Simulation summary

With rev-vdW-DF2//r2SCAN+rVV10, we obtain for the reaction SiHCl3(g) → SiHCl2* + Cl* (dissociative adsorption) at two neighbouring atoms of a step's edge (bare Si and bare Si) on otherwise H-covered Si(001)-2×1 with unrebonded SB steps (4.73 nm² cell) (remark: not checked against measurements) a ΔE_ads before reaction (negative if bound) of -0.39 eV and a product energy referenced to the separated reactants of -2.39 eV.

With HSE06-D3(BJ)//r2SCAN+rVV10 with a ωB97M-V cluster correction, we obtain for the etch step (*O)3SnF + HCl(g) → (*O)2SnClF···*OH (HCl adding across the Sn-O back bond; Sn in place of the reacting Si atom) on α-cristobalite SiO2(101) slab terminated by 4.9 single Si–OH groups per nm² of surface (simulation box with 1.63 nm² in-plane area) (remark: not checked against measurements) an energy of adsorption before reaction (negative = favourable) of -0.48 eV and a relative energy of the product (separated reactants = 0) of -1.02 eV.

With rev-vdW-DF2//r2SCAN+rVV10, we obtain for the reaction N-H* + WCl5 → N-WCl4* + HCl (first ligand exchange) on β-Si3N4(0001) surface with 6.0 NH2/nm² and 6.0 NH/nm² (slab model with a 1.50 nm² lateral cell) (remark: not checked against measurements) a ΔE_ads before reaction (negative if bound) of -1.36 eV and an energy of reaction from isolated reactants to adsorbed products, before any product desorbs of -0.84 eV.

Calculations on the etch step *Hf + *NH2 + HCl(g) → *Hf-Cl + NH3(g) (HCl turning NH2 into NH3) on aminated monoclinic HfO2(001), with 3.8 bridging NH2 and 3.8 bridging OH per nm² (periodic surface cell, 1.06 nm² in area) with HSE06-D3(BJ)//r2SCAN+rVV10 (remark: not checked against measurements; the surface is metastable, as it has a lower form) yield an adsorption energy of the reactant in the initial state, negative when bound of -0.37 eV, a reaction energy ΔE = E(separated products) − E(separated reactants) of -0.29 eV, an E_rxn at the best site found, isolated reactants to isolated products of -0.63 eV and an energy of reaction from the isolated reactants to the adsorbed products, without desorption of -1.46 eV.